formula, symmetry, method, ε′(633 nm), "optical dielectric constant (imaginary part, 633 nm)"
Bi2 Hf1 Zr6, P-62m, DFT-r2SCAN, -2.3, 23
HfPdAl2, P4/mmm, DFT-r2SCAN, -3.2, 18
Pt2CuGe4, R-3m, DFT-r2SCAN, -12, 17
Ge2 Pd1, Cmce, DFT-r2SCAN, 0.33, 30
Al2 Ge2 P1 Sr2, C2/m, DFT-r2SCAN, 9.0, 9.9
Pd1 Th1, Pnma, DFT-r2SCAN, -8.3, 18
Al3 Ba1 Pt1, I4mm, DFT-r2SCAN, -11, 15
Au7 In2 Si2 Sr1, C2/m, DFT-r2SCAN, -10, 21
Zr2Ir3PtSi4, P-4m2, DFT-r2SCAN, 2.0, 19
Ti2WZn, P4/mmm, DFT-r2SCAN, 5.4, 22
Ni3 Pt1, C2/m, DFT-r2SCAN, -14, 24
RuRh3, Pm-3m, DFT-r2SCAN, -36, 38
Ba3 Cu4 P4, P-3m1, DFT-r2SCAN, 4.8, 7.1
Mn6NiRh, P4/mmm, DFT-r2SCAN, 6.2, 34
Ir1 Ni4 Zr1, F-43m, DFT-r2SCAN, -1.1, 24
BaRh4As12, Im-3, DFT-r2SCAN, 20, 9.2
Au1 Ge5 Se4, I4/mmm, DFT-r2SCAN, -4.8, 48
Au1 Co2 Zr2, P4/mbm, DFT-r2SCAN, 6.3, 25
N6 Sc2 Y1 Zr3, C2/m, DFT-r2SCAN, -4.2, 1.0
Pd3Cu2Ag, P4/mmm, DFT-r2SCAN, -7.5, 17
Ba1 Mg6 Zn6, Immm, DFT-r2SCAN, -26, 23
Pt1 Sr2 Zn6, P-3m1, DFT-r2SCAN, -14, 16
In4 Mg1 Ni2 Y1, Amm2, DFT-r2SCAN, 1.3, 21
Nb2 V3 W1, R-3m, DFT-r2SCAN, 4.9, 38